Relaxed structures from a DFT study of Cu substituting for Si at the coincidence interface of B20 CoSi(001) with O-terminated α-quartz SiO2(0001)

They can include metastable forms and reference structures, such as a clean host or a free molecule. Learned potentials proposed many of the starting structures, and made any amorphous part.

A slab (Co81CuO84Si115, net moment 18.7 μB), relaxed in r2SCAN with the first 53 atoms held:
281
Lattice="8.7644 0 0 -4.3822 17.5288 0 0 0 35.24" pbc="T T F"
Si 1.779 1.91 15.223
Si 1.935 6.838 15.227
Si 5.923 9.866 15.174
Si 1.665 12.05 15.224
Si -2.712 14.77 15.237
Si 5.79 0.029 15.268
Si 5.902 5.007 15.296
O 5.599 11.293 15.894
O 2.257 5.487 15.989
O 2.32 0.68 16.086
O -2.026 13.551 16.119
O 5.605 1.396 16.151
O 0.958 2.953 16.174
O -3.425 15.816 16.23
O 1.158 16.252 16.186
O 5.63 6.295 16.271
O 6.083 8.739 16.335
O 1.351 13.187 16.349
O 1.503 8 16.36
O 1.635 10.843 16.373
O 6.093 3.86 16.478
Si -2.283 12.115 17.011
Si 5.41 2.585 17.376
Si 5.689 7.503 17.513
Co 2.191 9.478 17.699
Si 1.246 11.928 17.727
Si 1.324 3.064 17.773
Si 1.353 16.142 17.834
Si -3.097 16.15 17.826
Co 2.169 0.791 17.932
Co 6.529 5.221 17.875
Co 2.159 5.287 17.875
Si 1.224 7.343 17.906
Co -2.199 9.685 18.043
Co 2.145 14.01 18.05
Co 6.538 0.801 18.093
Co -2.212 14.024 18.121
Si -0.047 0.686 18.599
Si -0.047 5.081 18.567
Si -0.059 9.455 18.641
Si 4.325 13.792 18.649
Co 3.506 2.916 18.703
Si 4.292 5.077 18.677
Si 4.324 9.534 18.676
Co -0.844 11.763 18.687
Si 4.316 0.619 18.761
Co 7.871 2.94 18.836
Co -0.959 7.318 18.767
Co 3.523 7.393 18.766
Si -0.055 13.936 18.759
Co 3.342 11.687 18.855
Co -0.933 16.084 18.909
Co 3.48 16.097 18.883
O 3.844 3.49 6.536
O -0.763 5.776 6.505
O 3.691 8.124 6.609
O -0.448 11.116 6.556
O -0.411 16.074 6.571
O 7.14 1.266 6.729
O 3.515 12.842 6.783
O 1.09 4.452 7.741
O 6.397 2.263 7.751
O 1.152 9.534 7.782
O 1.087 14.438 7.929
O 2.408 15.051 7.928
O 2.388 5.027 8.042
Si -0.181 5.533 7.992
Si 3.532 3.784 8.1
Si 3.533 8.797 8.069
O 2.459 10.095 8.08
Si -0.071 10.657 8.055
Si 3.468 13.753 8.111
Si -0.096 15.621 8.084
Si 7.651 1.362 8.265
O 4.857 14.466 8.529
O 0.301 1.997 8.612
O 4.868 9.466 8.674
O 0.432 6.811 8.759
O -1.311 9.948 8.799
O -1.332 14.915 8.84
O 2.894 2.53 8.911
O 4.759 4.417 8.934
O 7.416 4.906 8.92
O 0.471 11.812 9.041
O 0.45 16.805 9.04
O 3.005 7.639 9.071
O 7.363 0.179 9.311
O 2.987 12.824 9.346
Si 6.146 9.567 9.646
Si -2.712 14.603 9.599
Si 1.508 2.207 9.671
Si 6.117 4.527 9.794
Si 1.616 7.204 9.771
Si 1.659 12.229 10.037
Si 1.664 17.112 10.046
O 6.437 8.158 10.389
O -2.511 13.236 10.443
O 1.639 0.859 10.528
O 6.432 3.11 10.526
O 1.103 8.471 10.636
O -3.092 15.771 10.647
O 1.17 3.429 10.672
O 1.901 5.99 10.797
O 5.816 10.664 10.795
O 2.12 15.777 10.827
O 5.871 5.644 10.945
O 2.119 10.943 10.903
O 5.528 0.693 11.108
O 1.067 13.345 11.058
Si -2.834 12.094 11.518
Si -2.983 17.128 11.493
Si 1.474 4.682 11.625
Si 6.088 7.117 11.56
Si 1.508 9.653 11.633
Si 5.981 2.114 11.722
Si 1.546 14.668 11.844
O 4.736 7.596 12.312
O 4.555 12.427 12.311
O 0.131 10.047 12.374
O 4.411 17.275 12.367
O 4.736 2.748 12.517
O 0.105 4.938 12.453
O -1.69 17.077 12.459
O 2.695 4.412 12.643
O -1.654 12.008 12.641
O 0.276 15.271 12.623
O 7.24 1.891 12.717
O -1.481 7.052 12.667
O 2.621 9.183 12.698
O 2.722 14.288 12.889
Si 8.182 0.793 13.449
Si 3.841 8.401 13.371
Si -0.636 11.011 13.387
Si -0.648 16.325 13.415
Si 3.781 3.595 13.49
Si -0.537 6.009 13.468
Si 3.833 13.281 13.466
O 0.699 1.52 14.087
O 0.284 17.456 14.11
O 0.655 6.791 14.223
O 4.75 9.492 14.163
O 0.442 11.906 14.204
O 4.721 4.652 14.303
O 4.942 14.137 14.266
O -1.427 10.051 14.434
O 3.053 2.633 14.54
O 3.242 7.378 14.456
O 3.068 12.245 14.478
O -1.494 15.453 14.476
O 7.267 0.054 14.585
O 7.303 5.21 14.55
Co 1.253 2.034 20.023
Si 6.477 4.249 20.008
Si 2.147 4.277 20.017
Co 5.619 6.396 20.036
Si 2.134 8.648 20.03
Co 1.222 10.751 19.995
Co 5.622 2.05 20.085
Co 1.257 6.405 20.055
Si 6.482 8.627 20.071
Co 5.625 10.804 20.119
Si -2.288 12.989 20.097
Si 2.11 13.036 20.115
Co -3.167 15.181 20.12
Si -2.279 17.413 20.116
Si 2.131 17.414 20.125
Co 1.239 15.19 20.169
Si 3.478 2.073 20.884
Si 7.875 2.07 20.9
Co 4.375 4.195 20.947
Si -0.89 6.441 20.86
Si 3.49 6.447 20.878
Si -0.913 10.829 20.863
Si 3.487 10.823 20.912
Si 3.49 15.205 20.948
Co 0.023 4.188 20.966
Co 0.01 8.589 20.971
Co 4.381 8.58 20.98
Co 0.007 12.946 20.998
Co 4.36 12.949 21.036
Si -0.916 15.204 20.968
Co 0.011 17.352 21.041
Co 4.376 17.357 21.03
Co 2.179 5.112 22.217
Co 6.566 5.115 22.182
Co -2.214 9.5 22.231
Co 2.182 9.523 22.218
Co 2.166 0.757 22.251
Co 6.572 0.762 22.268
Si 1.31 2.879 22.299
Si 5.67 2.892 22.289
Si 1.311 7.25 22.267
Si 5.694 7.251 22.279
Si 1.289 11.634 22.308
Si 5.7 11.643 22.334
Co -2.219 13.877 22.269
Co 2.192 13.88 22.28
Si -3.091 16.022 22.341
Si 1.298 16.031 22.37
Si -0.073 5.085 23.084
Si 4.314 5.07 23.091
Co -0.938 7.317 23.132
Co 3.444 7.307 23.136
Si 4.327 9.446 23.125
Si -0.093 9.464 23.105
Si -0.075 13.844 23.128
Si -0.071 0.695 23.162
Si 4.274 0.69 23.172
Co 3.441 2.927 23.167
Co 7.793 2.953 23.153
Co -0.936 11.685 23.18
Co 3.417 11.7 23.193
Si 4.323 13.835 23.172
Co -0.967 16.103 23.184
Co 3.424 16.079 23.203
Co 5.605 2.011 24.411
Co 1.252 6.375 24.4
Co 5.641 6.378 24.412
Co 1.271 10.727 24.409
Co 1.239 2.014 24.456
Si 2.122 4.23 24.482
Si 6.512 4.265 24.525
Si 2.154 8.614 24.467
Si 6.52 8.626 24.507
Co 5.618 10.769 24.467
Co 1.291 15.131 24.469
Co -3.154 15.159 24.486
Si -2.249 13 24.566
Si 2.133 12.963 24.621
Si -2.287 17.374 24.613
Si 2.102 17.386 24.601
Si -0.928 15.146 25.208
Si 3.473 2.072 25.341
Si 7.878 2.114 25.299
Co -0.007 4.25 25.335
Co 4.38 4.218 25.338
Si 3.535 6.436 25.303
Si -0.876 6.468 25.306
Co 4.392 8.548 25.343
Co 0.002 8.603 25.317
Co -0.041 13.02 25.313
Si 3.486 10.813 25.359
Si -0.815 10.868 25.403
Co 4.394 12.931 25.402
Si 3.525 15.118 25.402
Co 4.309 17.387 25.363
Co -0.031 17.346 25.458
Co 6.483 1.008 26.636
Co 2.188 5.146 26.568
Co 6.565 5.206 26.619
Si 1.3 7.254 26.607
Co 2.233 9.416 26.588
Co -2.2 9.523 26.61
Co 2.143 0.791 26.703
Co 2.167 13.697 26.822
Co -2.197 13.91 26.776
Co 2.211 16.284 26.79
Si 1.251 2.951 26.872
Si 5.673 7.296 26.91
Co 1.144 11.448 26.86
Si 5.731 11.625 26.922
Si 5.632 3.083 27.011
Co 0.229 15.145 27.1
Co -3.912 16.022 27.319
Si -0.124 0.843 27.442
Co 7.846 3.021 27.45
Si -1.627 16.276 27.383
Si 4.368 0.894 27.503
Co 3.433 3.019 27.471
Si 4.329 5.159 27.526
Co 3.441 7.283 27.496
Co -0.842 7.37 27.518
Si 4.356 9.418 27.525
Si -0.12 9.603 27.512
Co 3.482 11.578 27.496
Si -0.075 5.104 27.598
Si -0.254 13.013 27.599
Si 4.433 13.651 27.642
Si 2.851 15.18 28.609
Cu 1.447 8.36 28.692
Si 1.83 6.077 28.772

A slab (Co81CuO84Si115, net moment 17.7 μB), relaxed in r2SCAN with the first 53 atoms held:
281
Lattice="8.7644 0 0 -4.3822 17.5288 0 0 0 35.24" pbc="T T F"
Si 1.779 1.91 15.223
Si 1.935 6.838 15.227
Si 5.923 9.866 15.174
Si 1.665 12.05 15.224
Si -2.712 14.77 15.237
Si 5.79 0.029 15.268
Si 5.902 5.007 15.296
O 5.599 11.293 15.894
O 2.257 5.487 15.989
O 2.32 0.68 16.086
O -2.026 13.551 16.119
O 5.605 1.396 16.151
O 0.958 2.953 16.174
O -3.425 15.816 16.23
O 1.158 16.252 16.186
O 5.63 6.295 16.271
O 6.083 8.739 16.335
O 1.351 13.187 16.349
O 1.503 8 16.36
O 1.635 10.843 16.373
O 6.093 3.86 16.478
Si -2.283 12.115 17.011
Si 5.41 2.585 17.376
Si 5.689 7.503 17.513
Co 2.191 9.478 17.699
Si 1.246 11.928 17.727
Si 1.324 3.064 17.773
Si 1.353 16.142 17.834
Si -3.097 16.15 17.826
Co 2.169 0.791 17.932
Co 6.529 5.221 17.875
Co 2.159 5.287 17.875
Si 1.224 7.343 17.906
Co -2.199 9.685 18.043
Co 2.145 14.01 18.05
Co 6.538 0.801 18.093
Co -2.212 14.024 18.121
Si -0.047 0.686 18.599
Si -0.047 5.081 18.567
Si -0.059 9.455 18.641
Si 4.325 13.792 18.649
Co 3.506 2.916 18.703
Si 4.292 5.077 18.677
Si 4.324 9.534 18.676
Co -0.844 11.763 18.687
Si 4.316 0.619 18.761
Co 7.871 2.94 18.836
Co -0.959 7.318 18.767
Co 3.523 7.393 18.766
Si -0.055 13.936 18.759
Co 3.342 11.687 18.855
Co -0.933 16.084 18.909
Co 3.48 16.097 18.883
O 3.845 3.489 6.538
O -0.762 5.77 6.505
O 3.688 8.127 6.61
O -0.452 11.113 6.558
O -0.42 16.077 6.575
O 7.137 1.267 6.731
O 3.517 12.851 6.784
O 6.393 2.263 7.752
O 1.087 4.449 7.751
O 1.147 9.533 7.789
O 1.082 14.441 7.925
O 2.403 15.055 7.936
O 2.387 5.027 8.036
Si -0.184 5.532 7.993
Si 3.53 3.784 8.1
Si 3.53 8.798 8.071
O 2.454 10.096 8.081
Si -0.076 10.658 8.058
Si 3.465 13.758 8.115
Si -0.102 15.623 8.087
Si 7.647 1.363 8.268
O 4.851 14.473 8.535
O 0.296 2 8.616
O 4.865 9.467 8.676
O 0.429 6.813 8.756
O -1.315 9.95 8.805
O -1.336 14.916 8.845
O 2.891 2.532 8.912
O 4.757 4.417 8.935
O 7.414 4.907 8.924
O 0.467 11.815 9.041
O 0.447 16.805 9.046
O 3.002 7.639 9.072
O 7.36 0.179 9.311
O 2.983 12.824 9.345
Si 6.141 9.564 9.649
Si -2.715 14.598 9.605
Si 1.506 2.2 9.672
Si 6.115 4.526 9.796
Si 1.614 7.199 9.771
Si 1.657 12.227 10.037
Si 1.663 17.11 10.049
O 6.433 8.152 10.387
O -2.514 13.222 10.433
O 1.641 0.841 10.512
O 6.43 3.107 10.526
O 1.103 8.46 10.645
O 1.171 3.411 10.688
O -3.09 15.755 10.666
O 1.899 5.976 10.786
O 5.811 10.655 10.804
O 2.121 15.774 10.827
O 5.869 5.641 10.95
O 2.116 10.937 10.897
O 5.529 0.691 11.113
O 1.068 13.342 11.062
Si -2.837 12.09 11.519
Si -2.984 17.125 11.494
Si 1.472 4.676 11.627
Si 6.085 7.115 11.561
Si 1.506 9.65 11.633
Si 5.979 2.115 11.723
Si 1.544 14.668 11.845
O 4.732 7.597 12.311
O 4.552 12.431 12.31
O 0.102 4.941 12.45
O 0.129 10.049 12.372
O 4.408 17.282 12.363
O 4.731 2.749 12.514
O -1.694 17.084 12.464
O 2.692 4.417 12.649
O -1.657 12.009 12.642
O 0.272 15.274 12.618
O 7.236 1.895 12.722
O -1.485 7.053 12.669
O 2.619 9.187 12.701
O 2.718 14.289 12.894
Si 8.18 0.796 13.449
Si 3.839 8.402 13.372
Si -0.637 11.012 13.387
Si -0.65 16.327 13.415
Si 3.779 3.596 13.49
Si -0.538 6.01 13.468
Si 3.832 13.283 13.467
O 0.698 1.521 14.087
O 0.284 17.456 14.11
O 0.655 6.791 14.222
O 4.75 9.492 14.162
O 0.442 11.906 14.204
O 4.721 4.652 14.303
O 4.941 14.137 14.267
O -1.427 10.052 14.434
O 3.053 2.633 14.54
O 3.241 7.379 14.456
O 3.068 12.245 14.478
O -1.494 15.452 14.475
O 7.267 0.054 14.585
O 7.304 5.21 14.551
Co 1.254 2.035 20.022
Si 6.477 4.249 20.007
Si 2.148 4.277 20.017
Co 5.619 6.396 20.036
Si 2.135 8.649 20.031
Co 1.221 10.755 19.992
Co 5.622 2.052 20.084
Co 1.257 6.405 20.057
Si 6.481 8.627 20.071
Co 5.622 10.803 20.117
Si -2.291 12.982 20.09
Si 2.113 13.039 20.116
Co -3.168 15.172 20.131
Si -2.279 17.415 20.117
Si 2.132 17.415 20.125
Co 1.238 15.187 20.167
Si 3.477 2.073 20.884
Si 7.876 2.07 20.899
Co 4.375 4.195 20.948
Si -0.89 6.441 20.861
Si 3.492 6.448 20.878
Si -0.916 10.825 20.86
Si 3.484 10.821 20.913
Si 3.487 15.209 20.95
Co 0.023 4.189 20.967
Co 0.01 8.59 20.969
Co 4.38 8.581 20.982
Co 0.005 12.943 21.003
Co 4.365 12.952 21.036
Si -0.912 15.21 20.969
Co 0.013 17.354 21.039
Co 4.377 17.355 21.03
Co 2.181 5.115 22.218
Co 6.566 5.115 22.183
Co -2.213 9.502 22.229
Co 2.177 9.519 22.224
Co 2.165 0.756 22.254
Co 6.572 0.763 22.268
Si 1.31 2.879 22.298
Si 5.67 2.891 22.288
Si 1.312 7.252 22.269
Si 5.696 7.253 22.278
Si 1.294 11.635 22.305
Si 5.693 11.634 22.334
Co -2.214 13.868 22.255
Co 2.188 13.89 22.282
Si -3.092 16.024 22.349
Si 1.297 16.035 22.372
Si -0.073 5.085 23.084
Si 4.314 5.068 23.093
Co -0.938 7.316 23.132
Co 3.451 7.309 23.146
Si -0.094 9.464 23.104
Si 4.33 9.457 23.129
Si -0.069 13.851 23.13
Si -0.071 0.695 23.162
Si 4.273 0.69 23.171
Co 3.441 2.927 23.167
Co 7.793 2.953 23.152
Co -0.937 11.703 23.183
Co 3.409 11.691 23.179
Si 4.317 13.829 23.177
Co -0.964 16.1 23.185
Co 3.422 16.081 23.203
Co 5.603 2.011 24.411
Co 1.251 6.374 24.401
Co 5.637 6.378 24.411
Co 1.258 10.739 24.412
Co 1.239 2.014 24.457
Si 2.123 4.23 24.483
Si 6.511 4.263 24.525
Si 2.147 8.614 24.462
Si 6.524 8.627 24.506
Co 5.643 10.768 24.477
Co 1.293 15.135 24.474
Co -3.153 15.156 24.482
Si -2.253 13.001 24.586
Si 2.141 12.971 24.614
Si -2.288 17.371 24.611
Si 2.102 17.387 24.6
Si -0.93 15.144 25.211
Si 3.472 2.072 25.342
Si 7.877 2.114 25.299
Co -0.007 4.249 25.335
Co 4.379 4.217 25.339
Si 3.534 6.437 25.308
Si -0.875 6.468 25.308
Co 4.401 8.548 25.335
Co -0.001 8.606 25.316
Co -0.04 13.015 25.31
Si 3.497 10.817 25.352
Si -0.821 10.867 25.413
Co 4.389 12.944 25.409
Si 3.528 15.118 25.404
Co 4.31 17.387 25.363
Co -0.032 17.344 25.458
Co 6.482 1.006 26.635
Co 2.186 5.144 26.57
Co 6.565 5.205 26.616
Si 1.299 7.254 26.608
Co 2.236 9.416 26.571
Co -2.209 9.514 26.619
Co 2.143 0.789 26.702
Co 2.161 13.684 26.829
Co -2.183 13.916 26.788
Co 2.216 16.283 26.791
Si 1.25 2.949 26.872
Si 5.672 7.292 26.916
Co 1.143 11.433 26.872
Si 5.738 11.633 26.91
Si 5.631 3.082 27.012
Co 0.236 15.147 27.102
Co -3.908 16.024 27.321
Si -0.125 0.843 27.441
Co 7.845 3.02 27.449
Si -1.623 16.276 27.382
Si 4.367 0.894 27.503
Co 3.432 3.018 27.471
Si 4.327 5.156 27.529
Co 3.441 7.277 27.496
Co -0.84 7.362 27.519
Si 4.34 9.409 27.531
Si -0.123 9.588 27.52
Co 3.496 11.575 27.491
Si -0.074 5.104 27.597
Si -0.247 13.014 27.6
Si 4.438 13.656 27.64
Si 2.853 15.177 28.608
Cu 1.463 8.369 28.688
Si 1.834 6.08 28.775

A slab (Co81CuO84Si115, net moment 16.8 μB), relaxed in r2SCAN with the first 53 atoms held:
281
Lattice="8.7644 0 0 -4.3822 17.5288 0 0 0 35.24" pbc="T T F"
Si 1.779 1.91 15.223
Si 1.935 6.838 15.227
Si 5.923 9.866 15.174
Si 1.665 12.05 15.224
Si -2.712 14.77 15.237
Si 5.79 0.029 15.268
Si 5.902 5.007 15.296
O 5.599 11.293 15.894
O 2.257 5.487 15.989
O 2.32 0.68 16.086
O -2.026 13.551 16.119
O 5.605 1.396 16.151
O 0.958 2.953 16.174
O -3.425 15.816 16.23
O 1.158 16.252 16.186
O 5.63 6.295 16.271
O 6.083 8.739 16.335
O 1.351 13.187 16.349
O 1.503 8 16.36
O 1.635 10.843 16.373
O 6.093 3.86 16.478
Si -2.283 12.115 17.011
Si 5.41 2.585 17.376
Si 5.689 7.503 17.513
Co 2.191 9.478 17.699
Si 1.246 11.928 17.727
Si 1.324 3.064 17.773
Si 1.353 16.142 17.834
Si -3.097 16.15 17.826
Co 2.169 0.791 17.932
Co 6.529 5.221 17.875
Co 2.159 5.287 17.875
Si 1.224 7.343 17.906
Co -2.199 9.685 18.043
Co 2.145 14.01 18.05
Co 6.538 0.801 18.093
Co -2.212 14.024 18.121
Si -0.047 0.686 18.599
Si -0.047 5.081 18.567
Si -0.059 9.455 18.641
Si 4.325 13.792 18.649
Co 3.506 2.916 18.703
Si 4.292 5.077 18.677
Si 4.324 9.534 18.676
Co -0.844 11.763 18.687
Si 4.316 0.619 18.761
Co 7.871 2.94 18.836
Co -0.959 7.318 18.767
Co 3.523 7.393 18.766
Si -0.055 13.936 18.759
Co 3.342 11.687 18.855
Co -0.933 16.084 18.909
Co 3.48 16.097 18.883
O 3.843 3.488 6.536
O -0.763 5.772 6.503
O 3.689 8.123 6.608
O -0.447 11.116 6.555
O -0.411 16.074 6.57
O 7.14 1.263 6.728
O 3.518 12.846 6.781
O 6.397 2.261 7.749
O 1.09 4.451 7.74
O 1.151 9.533 7.782
O 1.087 14.437 7.926
O 2.408 15.051 7.929
O 2.388 5.026 8.041
Si -0.182 5.53 7.99
Si 3.531 3.782 8.099
Si 3.532 8.796 8.069
O 2.458 10.094 8.08
Si -0.072 10.656 8.054
Si 3.468 13.754 8.111
Si -0.097 15.62 8.082
Si 7.65 1.36 8.265
O 4.855 14.467 8.529
O 0.301 1.996 8.612
O 4.867 9.464 8.672
O 0.431 6.809 8.757
O -1.312 9.947 8.798
O -1.332 14.912 8.839
O 2.894 2.528 8.91
O 4.759 4.415 8.933
O 7.415 4.903 8.919
O 0.469 11.812 9.04
O 0.448 16.804 9.04
O 3.004 7.638 9.071
O 7.362 0.178 9.31
O 2.985 12.823 9.345
Si 6.144 9.565 9.645
Si -2.712 14.601 9.599
Si 1.507 2.204 9.67
Si 6.117 4.525 9.793
Si 1.614 7.203 9.77
Si 1.658 12.229 10.036
Si 1.662 17.11 10.046
O 6.436 8.156 10.388
O -2.513 13.233 10.441
O 1.638 0.856 10.527
O 6.431 3.108 10.525
O 1.101 8.47 10.634
O -3.089 15.768 10.648
O 1.17 3.426 10.672
O 1.898 5.989 10.797
O 5.814 10.661 10.794
O 2.119 15.775 10.826
O 5.872 5.642 10.944
O 2.118 10.942 10.901
O 5.527 0.691 11.108
O 1.066 13.344 11.058
Si -2.834 12.091 11.517
Si -2.982 17.126 11.493
Si 1.475 4.68 11.625
Si 6.09 7.114 11.559
Si 1.509 9.651 11.631
Si 5.982 2.112 11.721
Si 1.545 14.667 11.843
O 4.739 7.593 12.315
O 4.556 12.425 12.312
O 0.134 10.045 12.377
O 4.413 17.273 12.368
O 4.738 2.746 12.519
O 0.107 4.934 12.456
O -1.689 17.077 12.458
O 2.698 4.41 12.64
O -1.652 12.005 12.639
O 0.277 15.27 12.624
O 7.242 1.888 12.715
O -1.477 7.05 12.663
O 2.625 9.181 12.692
O 2.723 14.286 12.888
Si 8.183 0.791 13.448
Si 3.842 8.4 13.371
Si -0.635 11.01 13.387
Si -0.648 16.325 13.415
Si 3.782 3.594 13.49
Si -0.536 6.007 13.468
Si 3.834 13.28 13.466
O 0.699 1.52 14.087
O 0.284 17.456 14.11
O 0.656 6.791 14.222
O 4.75 9.492 14.162
O 0.442 11.906 14.205
O 4.72 4.652 14.303
O 4.942 14.136 14.267
O -1.427 10.051 14.434
O 3.052 2.634 14.539
O 3.241 7.379 14.456
O 3.068 12.245 14.478
O -1.494 15.453 14.475
O 7.267 0.053 14.585
O 7.303 5.21 14.55
Co 1.254 2.037 20.019
Si 6.476 4.25 20.005
Si 2.147 4.279 20.015
Co 5.619 6.395 20.033
Si 2.137 8.652 20.033
Co 1.218 10.756 19.997
Co 5.623 2.052 20.081
Co 1.253 6.407 20.056
Si 6.478 8.628 20.069
Co 5.62 10.805 20.121
Si -2.289 12.983 20.094
Si 2.111 13.036 20.121
Co -3.169 15.17 20.131
Si -2.279 17.414 20.115
Si 2.132 17.414 20.123
Co 1.238 15.184 20.169
Si 3.477 2.073 20.88
Si 7.877 2.07 20.896
Co 4.373 4.195 20.945
Si -0.893 6.441 20.86
Si 3.493 6.45 20.874
Si -0.918 10.831 20.866
Si 3.482 10.825 20.921
Co 0.024 4.191 20.964
Co 0.009 8.59 20.971
Co 4.38 8.583 20.98
Co 0.006 12.938 21.012
Co 4.366 12.952 21.042
Si -0.91 15.207 20.969
Si 3.486 15.206 20.951
Co 0.015 17.354 21.035
Co 4.376 17.354 21.025
Co 2.166 0.757 22.247
Co 2.182 5.122 22.213
Co 6.564 5.114 22.18
Co -2.205 9.499 22.227
Co 2.17 9.524 22.225
Co 6.573 0.763 22.263
Si 1.312 2.882 22.292
Si 5.671 2.892 22.28
Si 1.308 7.255 22.272
Si 5.696 7.253 22.273
Si 1.285 11.635 22.337
Si 5.7 11.638 22.344
Co -2.213 13.871 22.261
Co 2.189 13.888 22.288
Si -3.092 16.024 22.344
Si 1.297 16.032 22.369
Co 7.794 2.952 23.145
Si -0.074 5.084 23.082
Si 4.311 5.065 23.09
Co -0.94 7.309 23.126
Co 3.453 7.304 23.144
Si -0.095 9.475 23.115
Si 4.33 9.454 23.125
Si -0.068 0.696 23.152
Si 4.273 0.696 23.161
Co 3.437 2.933 23.162
Co -0.944 11.709 23.206
Co 3.408 11.695 23.195
Si -0.077 13.844 23.151
Si 4.32 13.828 23.185
Co -0.964 16.104 23.175
Co 3.423 16.083 23.208
Co 1.237 2.016 24.444
Co 5.604 2.013 24.398
Co 1.252 6.37 24.399
Co 5.628 6.373 24.405
Si 2.146 8.617 24.439
Si 2.125 4.235 24.491
Si 6.508 4.258 24.516
Si 6.531 8.612 24.505
Co 1.241 10.738 24.461
Co 5.653 10.743 24.462
Co 1.297 15.139 24.473
Co -3.155 15.165 24.475
Si 2.133 12.969 24.642
Si -2.284 17.384 24.598
Si 2.103 17.39 24.595
Si -2.256 12.981 24.653
Si -0.913 15.181 25.199
Si 3.48 2.079 25.338
Si 7.875 2.111 25.293
Co -0.007 4.231 25.32
Co 4.378 4.217 25.337
Si -0.87 6.448 25.308
Si 3.523 6.434 25.315
Co 4.41 8.531 25.33
Co 0.007 8.582 25.291
Si 3.548 10.831 25.36
Co -0.038 13.036 25.358
Co 4.369 12.974 25.391
Si 3.529 15.124 25.409
Co -0.026 17.364 25.442
Co 4.316 17.393 25.354
Si -0.862 10.855 25.493
Co 2.25 9.442 26.541
Co 6.47 1.011 26.623
Co 2.173 5.143 26.576
Co 6.559 5.183 26.602
Si 1.317 7.321 26.613
Co -2.171 9.356 26.63
Co 2.138 0.816 26.68
Co -2.155 14.119 26.769
Co 2.239 16.302 26.791
Si 1.247 2.961 26.885
Co 2.169 13.693 26.875
Si 5.621 3.082 27.019
Si 5.662 7.247 26.974
Co 1.048 11.476 26.96
Cu -2.908 11.669 26.973
Co 0.267 15.205 27.105
Co -3.91 16.062 27.324
Si -0.131 0.846 27.44
Co 7.834 3.006 27.445
Si -1.617 16.329 27.384
Si 4.359 0.881 27.507
Co 3.429 3.014 27.476
Si 4.296 5.163 27.53
Co -0.812 7.292 27.5
Co 3.409 7.304 27.478
Si -0.029 9.424 27.543
Si 4.407 9.472 27.497
Co 3.337 11.636 27.496
Si -0.063 5.071 27.578
Si -0.326 13.094 27.64
Si 4.517 13.641 27.578
Si 2.956 15.195 28.58
Si 1.599 6.352 28.744
Si 2.009 10.24 28.771
